Crystal & Case & Method & Remark & Lowest segregation energy, referenced to a substitutional site in bulk NiSi (negative values favour segregation) [eV] \\
\hline
Mn_Ni substitutional defect at the (110) twin boundary in MnP-type NiSi & 0.68 nm² per solute atom & RPBE & not checked against measurements & -0.07 \\